β-Si$_{3}$N$_{4}$, Br hopping between interstitial positions, q = -1; RPA+ on HSE06's orbitals (remark: In this method r2SCAN's two structures are level within 0.03 eV, so they probably aren't its own minimum and saddle, and its own barrier may be higher; this method missed its lab check); migration barrier (along [0 0 1]) 0.01 eV
Al$_{2}$Si$_{4}$O$_{10}$(O$_{2}$) in #2, (001) facet, terminated by 2 O over O; r2SCAN+rVV10; outer atoms move out from slab middle (O) 0.01 Å
magnesium manganese oxide (MgMn$_{2}$O$_{4}$) in #8, (110) facet, terminated by a half-occupied layer of Mn over Mn and 4 O, from the bulk band edges; hybrid DFT (HSE06); electron affinity 2.0 eV
calcium iron oxide (Ca$_{2}$Fe$_{3}$O$_{8}$) in #2, (010) facet, terminated by O over O and Fe; r2SCAN+U; moment within spheres of topmost atoms (Fe) 2.96 μB